Computed values

| Crystal | Symmetry | Method | Result |
|---|---|---|---|
| Mn4Zn3CdS8 | Cmm2, #35 | r2SCAN with the gap of HSE06, with independent particles | film's extinction coefficient k at 193 nm 1.15; film's refractive index n at 193 nm 2.39 |
| KNiIr2S6 | P-31m | r2SCAN, with independent particles | film's extinction coefficient k at 193 nm 1.18; film's refractive index n at 193 nm 1.88 |
| CuTaSi | P-62m, #189 | r2SCAN, with independent particles | film's extinction coefficient k at 193 nm 2.18; film's refractive index n at 193 nm 2.16; thickness for an optical density of 3 at 193 nm 48 nm |
| Ti2CsSbO6 | P-1, #2 | r2SCAN with the gap of HSE06, with independent particles | film's extinction coefficient k at 193 nm 1.05; film's refractive index n at 193 nm 2.16 |
| orthorhombic gadolinium scandate | - | r2SCAN with the gap of HSE06, with independent particles | film's extinction coefficient k at 193 nm 0.17; film's refractive index n at 193 nm 2.79 |
| FeW2B2 | P4/mbm, #127 | r2SCAN, with independent particles | film's extinction coefficient k at 193 nm 2.33; film's refractive index n at 193 nm 2.05; thickness for an optical density of 3 at 193 nm 45 nm |
| Al3Mn2 | P4132, #213 | r2SCAN, with independent particles | film's extinction coefficient k at 193 nm 2.64; film's refractive index n at 193 nm 1.27; thickness for an optical density of 3 at 193 nm 41 nm |
| Li3Se4 | P1, #1 | r2SCAN+rVV10 with the gap of HSE06, with independent particles | film's extinction coefficient k at 193 nm 0.98; film's refractive index n at 193 nm 2.28 |
| MgGaON | Pca21 | r2SCAN with the gap of HSE06, with independent particles | film's extinction coefficient k at 193 nm 0.33; film's refractive index n at 193 nm 2.33 |
| Ir2YGe2 | P4/nmm, #129 | r2SCAN, with independent particles | film's extinction coefficient k at 193 nm 1.81; film's refractive index n at 193 nm 2.14; thickness for an optical density of 3 at 193 nm 58 nm |
| Pd12O6BrCl11 | P21, #4 | r2SCAN with the gap of HSE06, with independent particles | film's extinction coefficient k at 193 nm 1.15; film's refractive index n at 193 nm 2.15 |
| CuAl2-type NiTa2 | I4/mcm, #140 | r2SCAN, with independent particles | film's extinction coefficient k at 193 nm 2.45; film's refractive index n at 193 nm 1.68; thickness for an optical density of 3 at 193 nm 44 nm |
| NdCd4 | Imma | r2SCAN, with independent particles | film's extinction coefficient k at 193 nm 1.82; film's refractive index n at 193 nm 0.56 |
| In3MgON3 | Pmc21, #26 | r2SCAN+rVV10 with the gap of HSE06, with independent particles | film's extinction coefficient k at 193 nm 1.13; film's refractive index n at 193 nm 2.19 |
| MnNi2S3 | P-3m1, #164 | r2SCAN with the gap of HSE06, with independent particles | film's extinction coefficient k at 193 nm 1.37; film's refractive index n at 193 nm 2.15 |
| HgAsO2 | P21/c, #14 | r2SCAN+rVV10 with the gap of HSE06, with independent particles | film's extinction coefficient k at 193 nm 1.58; film's refractive index n at 193 nm 1.98 |
| Fe2CoTe3 | Imm2, #44 | r2SCAN with the gap of HSE06, with independent particles | film's extinction coefficient k at 193 nm 1.19; film's refractive index n at 193 nm 2.38 |
| KPt2S3 | R-3m | r2SCAN with the gap of HSE06, with independent particles | film's extinction coefficient k at 193 nm 1.05; film's refractive index n at 193 nm 2.21 |
| WLi4O5 | P-1, #2 | r2SCAN+U with the gap of HSE06, with independent particles | film's extinction coefficient k at 193 nm 1.34; film's refractive index n at 193 nm 2.43 |
| NiSr2H6 | Cmce, #64 | r2SCAN with the gap of HSE06, with independent particles | film's extinction coefficient k at 193 nm 0.76; film's refractive index n at 193 nm 2.28 |
| SrNa2S2 | P-3m1, #164 | r2SCAN with the gap of HSE06, with independent particles | film's extinction coefficient k at 193 nm 1.30; film's refractive index n at 193 nm 2.09 |
| BiTiSbO6 | P312 | r2SCAN+rVV10 with the gap of HSE06, with independent particles | film's extinction coefficient k at 193 nm 1.20; film's refractive index n at 193 nm 2.43 |
| NiAs-type IrSn | P63/mmc | r2SCAN, with independent particles | film's extinction coefficient k at 193 nm 2.46; film's refractive index n at 193 nm 1.60; thickness for an optical density of 3 at 193 nm 44 nm |
| SnNiMn | Cmcm, #63 | r2SCAN, with independent particles | film's extinction coefficient k at 193 nm 2.23; film's refractive index n at 193 nm 1.59; thickness for an optical density of 3 at 193 nm 48 nm |
| Ag10Mg3Y4 | Cmce, #64 | r2SCAN, with independent particles | film's extinction coefficient k at 193 nm 1.66; film's refractive index n at 193 nm 1.05 |
| LiMgPt6 | Fm-3m | r2SCAN, with independent particles | film's extinction coefficient k at 193 nm 1.69; film's refractive index n at 193 nm 1.39 |
| HfTaIr6B8 | P-6 | r2SCAN, with independent particles | film's extinction coefficient k at 193 nm 2.04; film's refractive index n at 193 nm 2.22; thickness for an optical density of 3 at 193 nm 51 nm |
| Pt2NaS3 | R-3m, #166 | r2SCAN with the gap of HSE06, with independent particles | film's extinction coefficient k at 193 nm 1.13; film's refractive index n at 193 nm 2.23 |
| Nd4Cd15S21 | P31m | r2SCAN with the gap of HSE06, with independent particles | film's extinction coefficient k at 193 nm 1.32; film's refractive index n at 193 nm 2.47 |
| LuCu2O4 | I41/a | r2SCAN+U with the gap of HSE06, with independent particles | film's extinction coefficient k at 193 nm 0.59; film's refractive index n at 193 nm 1.60 |
| Gd2Y2O4TeCl2 | I4/mmm | r2SCAN with the gap of HSE06, with independent particles | film's extinction coefficient k at 193 nm 1.04; film's refractive index n at 193 nm 2.52 |
| Hg3As2S6 | P-3 | r2SCAN+rVV10 with the gap of HSE06, with independent particles | film's extinction coefficient k at 193 nm 1.91; film's refractive index n at 193 nm 2.29 |